Calculated properties

compound	space group	case	functional	remark	result
Rh	Fm-3m	Si migration by the vacancy mechanism, path: the lowest for long-range travel, on Rh's site, paired with a vacancy of Rh	DFT (PBEsol)	this method missed its lab check	ΔV_m (> 0 if the migration barrier rises under compression) 2.4 Å3; dE_m/dε for in-plane biaxial strain, (111) plane (ε > 0 in tension, min. over orientations) -85 meV/%; strain derivative of the migration barrier for biaxial strain in the (111) plane (tensile positive), maximum over orientations -1 meV/%; (∂E_m/∂ε)_min over orientations, uniaxial stress along [100], tension positive -90 meV/%; maximum strain derivative of the migration barrier over orientations, uniaxial stress along [100] (tensile strain positive) 19 meV/%
4H-SiC	P63mc, #186	N_C, 4H polytype, C(h) site, q = +1, no phonon-carrier scattering, directionally averaged	HSE06 (partly with r2SCAN force constants) + T-matrix and Boltzmann transport	the same calculation in r2SCAN missed its lab check on dopants that give free carriers; the defect's scattering is probably a little low	lattice thermal conductivity at 300 K for a defect concentration of 1 × 10¹⁷ cm⁻³ 472 W/mK; phonon heat conductivity for 1 × 10¹⁸ defects per cubic centimetre at 300 K 471 W/mK; lattice thermal conductivity (LTC) with 1 × 10^19 defects/cm^3 at T = 300 K 470 W/mK; κ_L at 300 K with 1 × 10²⁰ defects/cm³ 455 W/mK; phonon heat conductivity for 1 × 10²¹ defects per cubic centimeter at 300 K 374 W/mK